Calculated properties

gaseous Ti(iPr-amd)2Cl2 (of the crystal in space group P21/c, Z = 8 (primitive cell), hypothetical packing adopted from the Zr analogue) was studied in rev-vdW-DF2, where its total dipole moment equals 5.57 D, its average titanium–chlorine bond length equals 2.284 Å and its average titanium–nitrogen bond length equals 2.100 Å.